Calculated properties

Interstitial Au in bixbyite In2O3 in Ia-3 (in the lowest form on its migration path) was studied in PBEsol (remark: not checked against measurements), where its relaxation volume at charge +1, Fermi level at the top of the valence band equals 18.6 Å^3 and its ΔV_rel (q = +1, E_F = E_C) equals 23.9 Å^3.

Within ωB97M-V//r2SCAN+rVV10, the reaction O-H* + O-AlMe(OiPr)* → (O)2Al(OiPr)* + CH4 (later ligand exchange; following O-H* + AlMe2(OiPr) → O-AlMe(OiPr)* + CH4; the grafted Al is bonded to one O and one OH of the surface) on amorphous SiO₂ surface bearing 4.1 OH groups per nm² (1.45 nm² simulation cell) (remark: r2SCAN+rVV10 missed its lab check on barriers; a higher saddle may lie on the way; one patch of a glass that a learned potential made) is found to have an E_a of 0.98 eV.

Within a collision-limit estimate on ωB97M(2)//PBE0-D3(BJ), the gas-phase reaction RuI3 → RuI2 + I (remark: not checked against measurements; spin-orbit coupling is treated only roughly) is found to have a common logarithm of an upper bound on the high-pressure-limit rate constant in s⁻¹ at 200 °C of -3.8, a common logarithm of an upper bound on the high-pressure-limit rate constant in s⁻¹ at 300 °C of -0.4 and a common logarithm of an upper bound on the high-pressure-limit rate constant in s⁻¹ at 400 °C of 1.9.

Within optB88-vdW//r2SCAN+rVV10, the reaction MoOCl4 → MoOCl3* + Cl* at a full inhibitor layer of butanethiol (bound by BuSH → C4H9S* + ½ H2; 5.6 per nm²) on bare (100) face of TiN (1.78 nm² periodic slab model) (remark: not checked against measurements; other bonds change too; the inhibitors move aside, over an unknown barrier; the reference layer relaxed to a lower form) is found to have a reaction energy from the separated reactants to the adsorbed products of 0.12 eV.

Within HSE06 on r2SCAN geometries, a Ga atom (bonded to 4 O; 3.14 Å from the defect) at an O vacancy (charge +2; the missing O was bonded to 2 Ga and 1 Zn; nearest metals Zn at 2.7 Å, Ga at 2.7 Å, Ga at 3.1 Å, Zn at 3.7 Å and Ga at 3.8 Å) in amorphous Ga-Zn mixed oxide with a molar Ga-to-Zn ratio of 1:1 (remark: such values missed their lab check; a learned potential made the glass) is found to have a ⁷¹Ga quadrupolar coupling constant C_Q of 13.2 MHz.

Within r2SCAN + Landauer transport, Zn-decorated Σ5 (210)[001] symmetric tilt GB in face-centred cubic Ir (sitting substitutionally on Ir positions, solute excess counted as 6.05 solute atoms per nm²) (remark: this method missed its lab check on pure metals' clean boundaries; may not be converged) is found to have an increase in resistance-area product over the clean boundary of 0.553 fΩ m², a RA product of 1.01 fΩ m², a mean reflection coefficient for electrons of 67.4 % and a Landauer conductance per unit cross-sectional area of 0.6685 ×10¹⁵ S/m².

the gas-phase ion-pair formation e⁻ + GaMe2I → GaMeI⁺ + CH3⁻ + e⁻ was studied in PBE0-D3(BJ)//ωB97X-D3(BJ) (remark: not checked against measurements), where its thermochemical threshold at 0 K equals 9.82 eV.

Within r2SCAN+rVV10//rev-vdW-DF2, the HCOO adsorbate on the Ru(0001) slab with a pre-existing adlayer of 1.9 Cp rings/nm² (periodic surface cell of 1.59 square nanometres) (remark: the same calculation in rev-vdW-DF2 missed its lab check on clean surfaces; the clean surface's cell may differ in width) is found to have a change in adsorption energy relative to the clean surface (positive = weaker binding) of -0.27 eV.

Mn_6 on clean distorted-cubic TaN(100) (most favorable adsorption geometry found, cluster unreacted with the surface) was studied in RPBE (remark: the same calculation in r2SCAN+rVV10 missed its lab check; a larger cell may hold a lower, longer shape; rests on an intact structure that is metastable against reacting with the surface; a soft, vacancy-free slab, unlike the real crystal), where its energy gain per atom on clustering of isolated adatoms (positive if clustering is favourable) equals 0.73 eV, its adatom detachment energy (one atom, final state an isolated adatom) equals 0.81 eV, its cluster binding energy per atom with respect to atoms in vacuum (> 0 if bound) equals 2.33 eV, its fragmentation energy, N → 4 + 2 atoms, both fragments adsorbed equals 1.40 eV and its fragmentation energy, N → 3 + 3 atoms, both fragments adsorbed equals 1.44 eV.

Within PBEsol ΔSCF on r2SCAN+rVV10 geometries, a surface W atom (bonded to 2 N; 0.4 Å below the surface's top heavy atom; one of 8 alike) of bare tetragonal W2N(001), of the β-Mo2N type (remark: its lab check passed, but had no case like this; the surface is metastable, as it has a lower form) is found to have a binding energy offset of the tungsten 4f7/2 photoemission peak from the substrate's own peak of -0.27 eV.

Within ωB97M-V/SMD//B3LYP-D4, the aqueous cleavage of the Ge-Si bond of GeH(SiH3)(OH)-SiH3 (a cluster model of SiGe) by F⁻ (3 further explicit waters, etchant at 1 mol/L, direct path with no adduct) (remark: this method missed its lab check) is found to have a ΔE_elec of the reactant complex vs. separated reactants of -40.8 kJ mol⁻¹, an electronic energy ΔE of the intermediate (scissile bond broken, incoming group attached to the center) with respect to the free reactants of 66.5 kJ mol⁻¹, an electronic energy of the second transition state (hydrogen transfer) with respect to the isolated reactants of 87.8 kJ mol⁻¹ and a ΔE_el(separated reactants → product complex) of -37.3 kJ mol⁻¹.

Within r2SCAN, a Zn atom (bonded to 4 O at 1.94 to 1.98 Å) in amorphous In-Zn oxide (In:Zn = 1:3) (defect-free, quenched sample 1) (remark: such values missed their lab check; a learned potential made the glass) is found to have a nuclear quadrupole coupling constant C_Q of ⁶⁷Zn of -10.9 MHz and an EFG asymmetry parameter η of 0.72.